Calculated properties

A (10-10)-oriented surface of NiAs-type chromium(II) selenide (13.1 Å slab) was studied in DFT (PBE) (remark: not the ground state), where its surface energy equals 0.48 J/m2. Within DFT (PBE), a neutral W vacancy in tetragonal WSi2 (I4/mmm) (under +1% of biaxial strain in the (001) plane, 27-atom cell) is found to have a density of states within about 0.4 eV of the Fermi level of 0.175 states/eV per atom. Within DFT (LDA), ordered MoS1.5Se0.5 (P21/m) is found to have a hole mass (harmonic mean over directions) of 0.867 m_e. A sheet of Ga6 S2 Se1 Te3 was studied in PET-OMAD-S (machine-learned potential), where its highest zone-centre vibration of the computed cell equals 299.7 cm⁻¹.